{"compound": "cristobalite-like GeSe2", "space_group": "I-42d", "system": "Ni on Ge's site, in the growth that favours it most, with chemical potentials relative to the elements of -0.5 eV for Ni and -0.33 eV for Ge", "method": "r²SCAN+rVV10 with HSE06 band edges", "remark": "the defect may not keep this charge in a larger cell; not checked against measurements", "formation energy with Fermi level at valence band top (charge +2) [eV]": 1.70}
{"compound": "amorphous 1:4:1 indium-gallium-zinc oxide", "system": "O atom (bonded to 1 In, 2 Ga and 1 Zn; 2.99 Å from the defect) at an O vacancy holding two H (charge +2; as one H on metal and a hydroxyl; the missing O was bonded to 1 In, 1 Ga and 1 Zn; nearest metals Ga at 2.0 Å, In at 2.2 Å, Zn at 2.2 Å, Ga at 3.2 Å and Ga at 3.8 Å)", "method": "HSE06 on r²SCAN geometries", "remark": "such values missed their lab check; a learned potential made the glass", "quadrupole coupling C_Q of ¹⁷O [MHz]": 3.17}
{"compound": "ScAl₇N₈", "space_group": "Cm", "system": "point defect Sr_Sc, alloy with an ordered atomic arrangement", "method": "DD-RSH-CAM", "remark": "this method missed its lab check on levels", "zero phonon line (electron capture at charge 0) [eV]": 3.74, "relaxation energy (electron capture at charge 0) [eV]": 0.93, "mean phonon energy (electron capture at charge 0) [meV]": 73, "lower bound on the Huang Rhys factor (electron capture at charge 0)": 12.7, "classical barrier to nonradiative capture (electron capture at charge 0) [eV]": 2.13, "emission peak if radiative (electron capture at charge 0) [eV]": 2.81}
{"compound": "columbium", "space_group": "Im-3m", "system": "C atoms dispersed at random in the lattice interstices, concentration of 6.0 per 100 host sites", "method": "r²SCAN on PBEsol geometries", "rough share of the projected density of states at the Fermi level (on Nb) [%]": 100, "rough share of the projected density of states at the Fermi level (on C) [%]": 0.0}
{"compound": "strontium titanium trioxide", "space_group": "Pm-3m", "system": "cleavage along the (110) plane, ideal cubic perovskite, cut sharing one atomic plane between the two sides, O terminating both halves", "method": "PBEsol on rescaled r²SCAN geometries", "remark": "not checked against measurements; in r2SCAN the structure is unstable, or nearly so, even before it's strained; may depend on the slab's thickness", "relaxed work of separation (both faces together, in the 1×1 cell) [J/m²]": 2.32}
{"compound": "thermal ALD of ScSi on Sc/Si-terminated ScSi(010) (axes c < a < b) from Sc(MeCp)3, then Si2H6", "system": "doses: 10 Pa for 2 s then 100 Pa for 10 s, with 5 s purges", "method": "a mean-field microkinetic model on RPBE//rev-vdW-DF2 (worse than guessing on published processes)", "remark": "this model missed its lab check; the model has no silicide that is richer in Si; growth from the precursor alone may be false; the precursor already loosens a ligand as it lands; the model has no sink for the precursor's carbon, so any that stays limits growth; no growth of ScSi; that may be false, as this functional puts deposition too far uphill", "net Sc growth per cycle (100 °C) [atoms/nm²]": 0.00, "net Sc growth per cycle (200 °C) [atoms/nm²]": 0.00, "net Sc growth per cycle (300 °C) [atoms/nm²]": 0.00, "net Sc growth per cycle (400 °C) [atoms/nm²]": 0.00}
{"compound": "amorphous InGaZnO₄ surface carrying 6.9 × 10¹⁴ OH/cm²", "system": "band of the bend of OH bonded to Ga (mixed with the rock of CH3 bonded to Si; one mode per cell) at the reacting site after the step O-H* + SiMe3(NMe2) → O-SiMe3* + HNMe2, A_cell = 1.2 nm²", "method": "rev-vdW-DF2", "remark": "not checked against measurements; one small patch, and a learned potential made the glass; the product may have lower forms", "infrared intensity (per cell, field normal to the surface) [km/mol]": 7.5}
{"compound": "β-Si₃N₄(0001) slab terminated by 6.0 NH₂ and 6.0 NH per square nanometer of surface", "system": "C atom (in a molecule with no bond to the surface; bonded to 2 H, N and C; one of 4 alike) of intact adsorbed Zr(NEtMe)4, surface concentration Γ = 0.67 nm⁻²", "method": "r²SCAN+rVV10", "bond length C-H [Å]": 1.10, "bond length C-N [Å]": 1.45, "bond length C-C [Å]": 1.52, "height above the adsorbate-free surface's top heavy atom [Å]": 3.4}
{"compound": "amorphous In-Zn oxide (In:Zn = 2:1)", "system": "O atom (bonded to 3 In and 1 Zn; 3.10 Å from the defect) at interstitial H (charge -1; as H on metal; nearest metals Zn at 2.0 Å, In at 2.0 Å, Zn at 2.0 Å, Zn at 2.3 Å and Zn at 3.1 Å)", "method": "DFT (r2SCAN)", "remark": "such values missed their lab check; a learned potential made the glass; it may ionize in a larger cell; usually not the lowest form at this charge", "quadrupole coupling C_Q of ¹⁷O [MHz]": 1.71, "field-gradient asymmetry η": 0.78}
{"compound": "rutile tin(IV) oxide", "system": "Ta_Sn-Ga_Sn, most favourable atomic arrangement for each defect charge", "method": "hybrid DFT (HSE06)", "remark": "not checked against measurements", "change in formation energy at a hydrostatic volume change of -1.5% (charge 0) [meV]": -129, "change in formation energy at a hydrostatic volume change of +1.5% (charge 0) [meV]": 122, "change in formation energy at -2% biaxial strain in the (001) plane (charge 0) [meV]": -164, "change in formation energy at +2% biaxial strain in the (001) plane (charge 0) [meV]": 122, "change in formation energy at -1% strain under uniaxial stress along [100] (charge 0) [meV]": -14, "change in formation energy at +1% strain under uniaxial stress along [100] (charge 0) [meV]": 16}
{"compound": "the reaction SiCl* + H* → HCl* + Si* on Ni-terminated δ-Ni2Si(100) (axes b < a < c) precovered with 15.3 Si per nm²", "system": "1.05 nm² cell", "method": "rev-vdW-DF2", "remark": "this method missed its lab check on clean surfaces' barriers; the surface itself rearranges; the barrier may be too high, as the path starts above the reactants' lowest state", "activation barrier from the separately adsorbed reactants [eV]": 1.75}
{"compound": "dissociation of aqueous [MoO₂(C₂HO₄)₂(H₂O)] into H⁺ and [MoO₂(C₂H₂O₄)(C₂O₄)(OH)]⁻", "system": "ligand, in any protonation state: oxalate", "method": "DLPNO-CCSD(T)/CBS//B3LYP-D4 plus ωB97M-V/SMD solvation with no outer waters and a literature proton hydration energy", "remark": "the same calculation in ωB97M-V/SMD missed its lab check; the method's mean absolute error on like measurements is 4.4 log units", "pKa at 25 °C": -4.8}
{"compound": "α-cristobalite SiO₂(101) slab with 4.9 single Si–OH groups per square nanometer of surface", "system": "reaction O-SiHMe2* + NH3 → O-SiMe2(NH2)* + H2 (co-reactant's ligand exchange; following O-H* + SiH2Me2 → O-SiHMe2* + H2; the grafted Si is bonded to one O of the surface), lateral cell size 1.63 nm²", "method": "r²SCAN+rVV10", "lower bound on the transition state's imaginary frequency [cm-1]": 344}
{"compound": "wurtzite aluminium nitride", "space_group": "P6₃mc", "system": "Sc_Al-Li_Al, charge +1, spin 3/2, about Cs symmetry, nucleus: Al with 4 N at 1.87 to 1.89 Å, 5.1 Å from the atom with the most spin, mean of 2 alike", "method": "DD-PBE0 on HSE06 geometries", "quadrupole coupling eQVzz/h of ²⁷Al [MHz]": 3.73, "net spin on the atom (in its Voronoi cell) [electrons]": -0.004}
{"compound": "m-zirconium(IV) oxide", "system": "La_Zr-Ge_Zr, charge 0, spin 1/2, about C1 symmetry, nucleus: O with 1 Ge at 1.87 Å, 1 O at 2.15 Å, 1 Zr at 2.17 Å and 1 La at 2.52 Å, 2.15 Å from the atom with the most spin", "method": "r²SCAN on HSE06 geometries", "remark": "a lower, rearranged state exists; in a test radical the isotropic part was over 25% off the all-electron value", "isotropic ¹⁷O hyperfine coupling a [MHz]": -78.0, "axial ¹⁷O hyperfine coupling b (A∥ = a + 2b) [MHz]": -65.7}
{"compound": "amorphous In-Ga-Zn oxide (In:Ga:Zn = 10:1:1)", "system": "O atom (bonded to 2 In and 1 Ga at 1.85 to 2.24 Å), defect-free, quenched sample 5", "method": "LAK on r²SCAN geometries", "remark": "such values missed their lab check; a learned potential made the glass", "quadrupole coupling C_Q of ¹⁷O [MHz]": -2.71}
{"compound": "Si-O bond breaking by H₂F₃⁻(aq) in SiO₂ modeled as a Si(OSiH₃)(OH)F-OSiH₃ cluster", "system": "3 added explicit waters, c(etchant) = 1 mol/L, along the associative path", "method": "B3LYP-D4/C-PCM", "remark": "this method missed its lab check", "Gibbs energy rise at 25 °C (between the two points that set ωB97M-V's barrier) [kJ/mol]": 51.4}
{"compound": "non-crystalline HfO₂ carrying 6.7 OH per nm² of surface", "system": "Cl atom (bonded to W; accepting an H bond from O; one of 5 alike) of intact adsorbed WCl6, surface concentration Γ = 0.84 nm⁻²", "method": "PBEsol ΔSCF on r²SCAN+rVV10 geometries", "remark": "its lab check passed, but had no case like this; one small patch, and a learned potential made the glass; at best metastable, as a reacted form is lower; a bond of the surface opens", "core-level Cl 2p3/2 binding energy (from the vacuum level of the adsorbate-free surface, calibrated to one measured line) [eV]": 202.69}
{"compound": "interstitial O near the interfaces of ZrO₂ on an interfacial SiO₂ layer on Si(001)", "system": "4.7 Å into the amorphous ZrO2 from interface 3, the second interface of SiO2 with ZrO2, bonded to 1 Si + 2 Zr at charge -2", "method": "HISS", "remark": "one site in one model; shallow levels aren't counted; includes a wider rearrangement of the stack; the defect moves or rebonds away from this site", "stable charge across the gap of Si [e]": -2}
{"compound": "amorphous Ga-Zn mixed oxide with a molar Ga-to-Zn ratio of 1:2", "system": "O atom (bonded to 3 Zn; 3.74 Å from the defect) at interstitial H (charge -1; as a hydroxyl; nearest metals Ga at 2.4 Å, Zn at 2.4 Å, Zn at 2.5 Å, Zn at 2.6 Å and Zn at 2.7 Å)", "method": "DFT (r2SCAN)", "remark": "not checked against measurements; a learned potential made the glass; metals trap two of the electrons, and in HSE06 such forms are almost never as stable as charge +1; without the cell's charged background, about 0.2 eV higher per unit of positive charge; with the core hole its sign may differ", "initial-state O 1s binding-energy shift (relative to its element's mean in the defect-free film) [eV]": -0.50, "initial-state O 1s binding-energy shift (relative to the same atom without the defect) [eV]": 0.18}
{"compound": "reaction Mo((CH3)3CN)2(N(CH3)2)2* → Mo((CH3)3CN)2(N(CH3)2)* + N(CH3)2* on Mo(321) precovered with 3.0 N(CH3)2 per nm²", "system": "lateral cell area: 1.67 nm²", "method": "harmonic transition-state theory on rev-vdW-DF2", "remark": "this method missed its lab check on clean surfaces' barriers; the program warned about an electronic state; an adsorbed state may be short-lived; may be too fast, as any rise to the separated fragments isn't counted", "log10 of the forward rate constant in s⁻¹ (200 °C)": -3.9, "log10 of the forward rate constant in s⁻¹ (300 °C)": -2.2, "log10 of the forward rate constant in s⁻¹ (400 °C)": -1.0}
{"compound": "reaction Sc(MeCp)3* → Sc(MeCp)2* + (MeCp)* on Al/Sc-terminated Al3Sc(111) precovered with 3.4 C2H5 per nm²", "system": "lateral cell area: 2.03 nm²", "method": "harmonic transition-state theory on RPBE//rev-vdW-DF2", "remark": "the barrier may be too high, as the path starts above the reactants' lowest state; only an estimate, as no saddle converged; may be too fast, as any rise to the separated fragments isn't counted", "log10 of the reaction probability per collision from the gas (300 °C, if the layer doesn't block it)": -37.6}
{"compound": "SiO2 on GaN(1-100)", "system": "Ga atom (bonded to 1 O at 1.87 Å and 3 N at 1.92 to 2.07 Å; 2.7 Å from the defect's centre; 1.6 Å into the GaN from the interface) at an N vacancy with added 2 H (charge +1; 0.3 Å into the amorphous SiO2 from the interface) in a stack", "method": "HSE06 ΔSCF", "remark": "atoms' shifts narrowly missed their lab check; one small model of the interface; atoms move off their sites; a lower structure may be missing", "core-level Ga 2p binding-energy shift (relative to the mean line inside the GaN without the defect) [eV]": 1.00}
{"compound": "aqueous-phase In–N bond scission by HF + H₃O⁺ in the InN model cluster In(OH)F(H₂O)-NHIn(OH)₂(H₂O)", "system": "3 extra explicit H2O, [preassociated etchant] = 1 M, via initial coordination of the entering group to the metal", "method": "LC-ωPBE-D3(BJ)/SMD//B3LYP-D4", "remark": "this method missed its lab check; the change with temperature is unreliable; the metal has fewer neighbors than in many solids, so may react far more easily than its film; the metal may hold too few waters; ωB97M-V's barriers on metals are below measured ones; forms with a further bridge, which can be much lower, were left out", "log10 of the Eyring rate per bond in s⁻¹ (80 °C, 1 mol/L of preassociated etchant)": 1.0}
{"compound": "interstitial O at the (11-21) twin boundary in WC-type TaN", "system": "one solute atom per 0.66 nm²", "method": "RPBE", "remark": "not checked against measurements", "segregation energy from an interstitial site in bulk TaN (negative if bound) (most stable site) [eV]": -1.34}
{"compound": "iridium(IV) oxide", "space_group": "P4₂/mnm", "system": "point defect Au_Ir, rich limits from the elemental reference phases or the onset of spontaneous vacancy formation, neglecting secondary compound phases", "method": "RPBE on r²SCAN geometries", "remark": "not checked against measurements", "solution energy (Ir-rich, Au from bulk Au) [eV]": 3.21, "solution energy (O-rich, Au from bulk Au) [eV]": 1.38}
{"compound": "Cr adatom on freestanding monolayer 1T-SnS₂", "method": "r²SCAN+rVV10", "remark": "the adatom has sunk in, nearly as a split interstitial; not checked against measurements", "formation energy when neutral (from bcc Cr) [eV]": 0.51}
{"compound": "gas-phase formation of RuBrCl₃ and HCl from RuCl₄ and HBr by protonolysis", "method": "PBE0-D3(BJ)//ωB97X-D3(BJ)", "remark": "the same calculation in ωB97M-V missed its lab check on transition metals' reaction enthalpies; a ground state's spin is unsure", "reaction enthalpy at 298 K [kJ/mol]": -20.5}
{"compound": "substitutional bismuth on an titanium site in a-Ti₃₅Al₁₅N₅₀", "system": "site-averaged", "method": "DFT (r2SCAN)", "remark": "not checked against measurements; a learned potential made the glass", "substitution energy (against bulk Bi and bulk Ti) [eV]": 5.24}
{"compound": "Al(CH₃)₂Cl(ads) on (Al,Co)-terminated CoAl(110) with CH₃(ads) already present at 6.6 nm⁻²", "system": "lateral cell area: 0.91 nm²", "method": "rev-vdW-DF2", "remark": "this method missed its lab check on clean surfaces; the layer rearranges into a higher form than its reference, and a lower one may exist; an adsorbed state may be short-lived; it may split as it lands", "change in adsorption energy from the clean surface (positive if weaker) [eV]": 0.99}
{"compound": "third transition state in the aqueous cleavage of the Si-Si bond of Si(OH)2-Si on an edge of a ten-atom cage cut from silicon and capped with H, as on a (100) face (a cluster model of silicon) by water (helped by NH3)", "system": "3 further explicit waters, etchant at 1 mol/L, associative path; at this point: H transfer", "method": "B3LYP-D4/C-PCM", "Si-Si distance (bond to the leaving group) [Å]": 4.201, "magnitude of the imaginary frequency [cm-1]": 1126}
{"compound": "amorphous 2:3:1 indium-gallium-zinc oxide", "system": "Ga atom (with a share of the trapped electrons; neighbours O at 1.82, 1.87 and 1.99 Å; nearest metal In at 2.71 Å; 1.54 Å from the defect) at an O vacancy (charge 0; the missing O was bonded to 2 In and 1 Ga; nearest metals Ga at 1.5 Å, In at 1.7 Å, In at 2.5 Å, Ga at 2.8 Å and Zn at 3.1 Å)", "method": "HSE06 ΔSCF on r²SCAN geometries", "remark": "not checked against measurements; a learned potential made the glass", "core-level Ga 2p binding-energy shift (relative to its element's mean in the defect-free film) [eV]": -0.16}